Crystal; Space group; System; Method; Remark; WF [eV]
NdTiGe; P4/nmm; (001) surface, 7.8 Å film; PBEsol+SOC; doubtful: the run may have ended in a false, metastable or unconverged electronic or spin state; 2.6
EuAgSeF(101) surface; P4/nmm; 11.1 Å thick film; r²SCAN; doubtful; 3.7
L12 Ni₃Fe(311) surface; Pm3̄m; 5.3 Å thick film; PBEsol; -; 4.6
LaBr₂; -; Se(Br) defect in a sheet, 1 of 24 replaced; SCAN+rVV10; doubtful: the cells may differ in a second way, such as a distortion that only some of them made, so their differences needn't come from the stated change; 4.1
ordered Zr₀.₈Ti₀.₂N(110) surface; I4/m; 10.0 Å thick film; HSE06; -; 2.1
Ta₂Ru₅As(100) surface; Pbam; 5.4 Å thick film; r²SCAN+D3(BJ)-ATM; -; 4.2
Nb₃Se₂; I4/mmm; freestanding sheet, N = 2 layers; optB88-vdW; -; 4.3
FeAs₄(010) surface; C2/m; 11.2 Å thick film; PBEsol; -; 5.1
BaPdNiGa; R3m; (11-20) surface, 6.4 Å film; r²SCAN; -; 3.0
ScSnTe(100) surface; P4/nmm; 10.1 Å thick film; r²SCAN+SOC; -; 4.5
SrPtZn(100) surface; P4/nmm; 6.5 Å thick film; PBEsol; -; 3.4
Sr2Ga3; Cmcm; (001) surface, 6.5 Å film; LDA; -; 2.6